Computed values

formula, symmetry, theory, calculated density [g/cm³], energy relative to competing phases [meV atom⁻¹], atomization energy per atom [eV atom⁻¹]
hexagonal LaAuO₂, "P6₃/mmc, No. 194", r2SCAN, 7.88, 60, 5.61